{"formula": "Ta2MoWN4", "sg": "P-6m2", "case": "1 + 1 superlattice", "xc": "r2SCAN", "formation energy [eV/atom]": -0.79}
{"formula": "La2ScAlO6", "sg": "P4/mmm, no. 123", "case": "1 + 1 superlattice", "xc": "PBE", "formation energy [eV/atom]": -3.31}
{"formula": "Mg3Zn3S2Se4", "sg": "P-4m2", "case": "1 + 1 superlattice", "xc": "HSE06@PBE", "calculated energy band gap [eV]": 2.96}
{"formula": "Na2Ag2TeSe", "sg": "P4/nmm, no. 129", "case": "2 + 2 superlattice", "xc": "PBEsol", "ρ_calc [g/cc]": 5.633, "average nearest-neighbor distance [Å]": 2.872, "lattice parameter a [Å]": 4.351, "c-axis length [Å]": 14.58, "mean interatomic distance between selenium and its 9 nearest neighbouring atoms [Å]": 2.951, "mean interatomic distance between tellurium and its 9 nearest neighbouring atoms [Å]": 3.029}
{"formula": "Ti2TaNbRu4", "sg": "P4/mmm, no. 123", "case": "1 + 1 superlattice", "xc": "PBE", "formation energy [eV/atom]": -0.51}
{"formula": "cubic AlP", "xc": "B3PW91", "calculated energy band gap [eV]": 2.86, "lab value": "band gap 2.43 eV (zincblende, 300 K, indirect)"}
{"formula": "CdCl2", "case": "sheet", "xc": "PBE+D3(BJ)", "formation energy [eV/atom]": -1.13}
{"formula": "Hf3Zr3C2N2", "sg": "R3, no. 146", "case": "1 + 1 superlattice", "xc": "PBEsol", "density of states N(E) averaged over approximately EF ± 0.4 eV [states/eV per atom]": 0.572}
{"formula": "HgMgSe2", "sg": "P63mc, no. 186", "xc": "r2SCAN", "volume [Å3/atom]": 27.9}
{"formula": "TaWSiGe", "sg": "Pmm2, no. 25", "case": "1 + 1 superlattice", "xc": "PW91+SOC", "density of states N(E) averaged over approximately EF ± 0.4 eV [states/eV per atom]": 0.466}
{"formula": "ZnHgS2", "sg": "P3m1, no. 156", "xc": "PBEsol", "volume [Å3/atom]": 22.2}
{"formula": "GeC", "case": "sheet", "xc": "LDA", "ionisation energy [eV]": 4.78}
{"formula": "Cd2AsH", "sg": "P4/mmm, no. 123", "xc": "LDA (VWN)", "density of states N(E) averaged over approximately EF ± 0.4 eV [states/eV per atom]": 0.269}
{"formula": "Ti2TaNbMo4", "sg": "P2/m", "case": "1 + 1 superlattice", "xc": "PBE", "volume [Å3/atom]": 16.4}
{"formula": "ZrVRe", "sg": "Imma, no. 74", "xc": "PET-OMAD-S (machine-learned potential)", "elastic Debye temperature θD [K]": 261.9}
{"formula": "Mo2W2S4Se3Te", "sg": "Pm, no. 6", "case": "1 + 1 superlattice", "xc": "HSE06@PBE", "calculated energy band gap [eV]": 1.24}